First-principles data

We ran r²SCAN on Al on La's site next to Ge on La's site in hexagonal La2O3 (P-3m1) (charge -1) and found that its avg. Bader charge (2 La sites, 5.9 Å from defect center) is 2.08 e and its Bader charge of one La atom 6.9 Å from the defect center is 2.09 e.